Sc2GeSiO7 in Cm was studied in SevenNet-0+D3(BJ) (machine-learned potential), where its B_0 equals 140 GPa.